Calculated properties

At the r2SCAN level, Mn1 Sb4 Se7 in C2/m (remark: not the ground state) shows a maximum local spin moment of 4.502 μB.
At the PBEsol level, Cu substituting for Ni (next to 4 Mn and 8 Ni) in MnNi6Ga in P4/mmm (1 in 24) shows a substitutional energy of 0.23 eV.
According to HSE06, the Pt1 Ta5 W4(101) surface in P4/mmm (12.7 Å film) has an electronic density of states near the Fermi level (within about 0.2 eV) of 0.543 states/eV per atom.
According to r2SCAN0, a neutral Te-site vacancy (site 2 of 3) in ordered Cd0.5Hg0.5S0.25Te0.75 in Pmm2 (32-atom cell) has a computed largest energy gap near the Fermi level of 2.159 eV and a computed energy gap between occupied and unoccupied states of 2.159 eV.
At the r2SCAN level, F1 O4 Rb1 Se1 in P-1 shows a CBM effective mass of 2.83 m_e.
At the r2SCAN level, C2 Si1 Ta1 in Cm shows a smallest interatomic separation of 1.838 angstrom.
According to r2SCAN+D3(BJ)-ATM, the (010) surface of TiSi3C4 in Cm (4.7 Å film) has a computed smallest direct gap of 0.418 eV.
At the optPBE-vdW level, ordered CoIn0.2Al0.8 in P4/mmm shows an electronic density of states near the Fermi level (within about 0.2 eV) of 0.439 states/eV per atom.
At the r2SCAN level, Co4 Nb1 Ti5 in P4/mmm shows an atomic volume of 14.2 Å³/atom.
At the SevenNet-l3i5 (machine-learned potential) level, a neutral Bi vacancy in Cs4Ag2PBi in Amm2 (32-atom cell, from the pure elements) shows a formation energy E_f of 1.65 eV.
According to PBEsol, Cd2Sn2As3P in Fmm2 has a heat of formation of -0.07 eV per atom.
At the mBEEF level, a neutral Pt-on-Au antisite defect in Au1 Ba1 Mg2 Pt1 in I4mm (25-atom cell, from the pure elements) (remark: doubtful: it includes the strain energy of another functional's geometry) shows a formation energy E_f of -0.14 eV.